Computed values

r2SCAN gives hexagonal Y$_3$Pt$_2$Zn$_3$ (space group P$\bar{6}$2m, no. 189) a permittivity at 633 nm (ε1) of -7.4 and a permittivity at 633 nm (ε2) of 14. r2SCAN gives hexagonal DyPdPb (space group P$\bar{6}$2m, no. 189) a permittivity at 633 nm (ε1) of -1.1 and a permittivity at 633 nm (ε2) of 23. r2SCAN gives CoRu4Ir4 (space group I4/mmm) a permittivity at 633 nm (ε1) of -27 and a permittivity at 633 nm (ε2) of 45. r2SCAN predicts that Hf2MoCo (space group P4/mmm) has a permittivity at 633 nm (ε1) of 2.0 and a permittivity at 633 nm (ε2) of 17. r2SCAN gives orthorhombic CaGaAl$_2$ (space group Pnma, no. 62) a permittivity at 633 nm (ε1) of 8.7 and a permittivity at 633 nm (ε2) of 24. r2SCAN gives orthorhombic Zr$_2$IrPt (space group Pmc2$_1$, no. 26) a permittivity at 633 nm (ε1) of 9.6 and a permittivity at 633 nm (ε2) of 18. r2SCAN predicts that Sc2IrGa3 (space group Fmmm) has a permittivity at 633 nm (ε1) of 4.6 and a permittivity at 633 nm (ε2) of 23. r2SCAN gives Ta2NbAl (space group P4/mmm) a permittivity at 633 nm (ε1) of 6.5 and a permittivity at 633 nm (ε2) of 28. r2SCAN gives monoclinic ZrPd$_8$Zn$_2$ (space group C2/m, no. 12) a permittivity at 633 nm (ε1) of -3.1 and a permittivity at 633 nm (ε2) of 24. r2SCAN predicts that tetragonal La$_2$MgNi$_3$As$_4$ (space group P$\bar{4}$m2, no. 115) has a permittivity at 633 nm (ε1) of 6.8 and a permittivity at 633 nm (ε2) of 16. r²SCAN+rVV10 predicts that trigonal Ca$_2$LaSb$_2$ (space group P$\bar{3}$m1, no. 164) has a permittivity at 633 nm (ε1) of 12 and a permittivity at 633 nm (ε2) of 3.7. r2SCAN predicts that monoclinic YBC (space group C2/m, no. 12) has a permittivity at 633 nm (ε1) of -0.60 and a permittivity at 633 nm (ε2) of 8.8. r2SCAN predicts that rhombohedral CaRh$_{12}$B$_6$ (space group R$\bar{3}$m, no. 166) has a permittivity at 633 nm (ε1) of -5.3 and a permittivity at 633 nm (ε2) of 23. r2SCAN predicts that tetragonal TaV$_5$Ir$_2$ (space group P$\bar{4}$m2, no. 115) has a permittivity at 633 nm (ε1) of -4.4 and a permittivity at 633 nm (ε2) of 40. r2SCAN gives monoclinic Ba$_3$Al$_2$Ge$_4$ (space group C2/m, no. 12) a permittivity at 633 nm (ε1) of 9.3 and a permittivity at 633 nm (ε2) of 17. r2SCAN predicts that Y2RhIrAl (space group Imm2) has a permittivity at 633 nm (ε1) of 1.5 and a permittivity at 633 nm (ε2) of 13. r2SCAN gives monoclinic MgCuAl$_3$ (space group P2$_1$/m, no. 11) a permittivity at 633 nm (ε1) of -29 and a permittivity at 633 nm (ε2) of 28. r2SCAN gives Au2HfAl (space group P63/mmc) a permittivity at 633 nm (ε1) of 3.7 and a permittivity at 633 nm (ε2) of 18. r2SCAN gives La2PtZnIn (space group P21/m) a permittivity at 633 nm (ε1) of -1.2 and a permittivity at 633 nm (ε2) of 19. r2SCAN gives Mg4IrGe (space group C2/c) a permittivity at 633 nm (ε1) of -0.58 and a permittivity at 633 nm (ε2) of 21. r2SCAN gives tetragonal ordered LaIr$_2$Sn$_{0.5}$Si$_{1.5}$ (space group P$\bar{4}$m2, no. 115) a permittivity at 633 nm (ε1) of 0.78 and a permittivity at 633 nm (ε2) of 15. r2SCAN predicts that Sc2Au2Ga (space group P4/mbm) has a permittivity at 633 nm (ε1) of -1.8 and a permittivity at 633 nm (ε2) of 18. r2SCAN predicts that hexagonal Ti$_6$NiAl$_2$ (space group P$\bar{6}$2m, no. 189) has a permittivity at 633 nm (ε1) of 1.3 and a permittivity at 633 nm (ε2) of 21. r2SCAN predicts that tetragonal WPdPt$_{14}$ (space group P4/mmm, no. 123) has a permittivity at 633 nm (ε1) of -24 and a permittivity at 633 nm (ε2) of 28. r²SCAN+rVV10 predicts that rhombohedral Ba$_4$O$_3$ (space group R$\bar{3}$m, no. 166) has a permittivity at 633 nm (ε1) of 1.8 and a permittivity at 633 nm (ε2) of 1.4. r²SCAN+rVV10 predicts that orthorhombic K$_4$P$_3$ (space group Cmcm, no. 63) has a permittivity at 633 nm (ε1) of 2.8 and a permittivity at 633 nm (ε2) of 2.2. r2SCAN predicts that Sr2YAu4Ga3 (space group P-4m2) has a permittivity at 633 nm (ε1) of -10 and a permittivity at 633 nm (ε2) of 17. r2SCAN gives hexagonal Sc$_2$WB$_6$ (space group P6/mmm, no. 191) a permittivity at 633 nm (ε1) of 0.18 and a permittivity at 633 nm (ε2) of 21. r2SCAN predicts that cubic TiVMoAl (space group F$\bar{4}$3m, no. 216) has a permittivity at 633 nm (ε1) of 5.1 and a permittivity at 633 nm (ε2) of 25. r2SCAN gives trigonal ordered ZrNi$_2$Ga$_{0.5}$Al$_{0.5}$ (space group P$\bar{3}$m1, no. 164) a permittivity at 633 nm (ε1) of 7.3 and a permittivity at 633 nm (ε2) of 13. r2SCAN gives Mg6Ag5Au (space group Cmmm) a permittivity at 633 nm (ε1) of -16 and a permittivity at 633 nm (ε2) of 19. r2SCAN gives orthorhombic V$_6$FeRu (space group Cmmm, no. 65) a permittivity at 633 nm (ε1) of -5.3 and a permittivity at 633 nm (ε2) of 33.